15R-ZnS [R3m], -0.8% biaxial strain in the (0001) plane by rev-vdW-DF2 => calculated band gap 2.04 eV [measured: unstrained ZnS (phase not stated): band gap = 3.68 eV (300 K, direct)]